DFT results

| Formula | Space group | System | Theory | Computed energy band gap [eV] |
|---|---|---|---|---|
| W2Se3Te | P3m1 | - | DFT-HSE06 | 1.31 |
| ordered Zn0.5Hg0.5Se | P4/mmm, no. 123 | under 1.5 GPa | LAK | 0.00 |
| SiSnTe | P4/nmm, no. 129 | ε_biax = +1.6% in the (001) plane | DFT-PBEsol | 0.00 |
| Cd7SSe2Te4 | Cm, no. 8 | - | PBE0 | 1.78 |